Computed values

Calculations on TiSn2O6 (#136) (face: (1 0 3), rich: Sn) with r2SCAN meta-GGA yield a (103) surface energy γ for the lowest-energy termination at the tin-rich limit of 0.64 J m⁻².